- orthorhombic Co3PtCu5 in Fmm2: r2SCAN meta-GGA mean distance from Pt to its 12 nearest neighbours 2.597 Å